Calculated properties

According to SOGGA, a substitutional Ag impurity at the Au site in AuNi4La2Sb3 (#115) (1 in 4) has a substitution energy of 0.43 eV.
According to r²SCAN+D3(BJ), a neutral missing Li atom in tetragonal antiperovskite Li2HOCl (40-atom cell) has a total spin magnetic moment of the cell of 1 μB.
According to WC, Rh3Ti2Mg (#123) has a N(E) within ~0.4 eV of EF of 0.791 states/eV per atom.
At the SOGGA level, Al3PtTa2 (#194) shows a N(E) within ~0.4 eV of EF of 0.384 states/eV per atom.
According to r²SCAN+rVV10, Ir4Al2InSn3 (Pm) has a volume per atom of 18.0 Å³ per atom.
According to rVV10, Ga substituting for In (site 5 of 6) in In6PAs2Sb3 (P1) (1 in 12) (remark: doubtful: it includes the strain energy of another functional's geometry) has a substitution energy of -0.20 eV.
According to PBEsol, a substitutional S impurity at the P site (site 2 of 2) in ordered TaAs0.4P0.6 (#187) (1 in 9) has a N(E) within ~0.4 eV of EF of 0.180 states/eV per atom.
At the PBEsol level, CuRh3 (#139) shows a compression modulus of 258 GPa.